formula; symmetry; theory; cell volume per atom [Å^3/atom]
La2YCo9 intermetallic; R-3m; r2SCAN; 15.4
MnNi2CuN; P4/mmm; r2SCAN; 10.7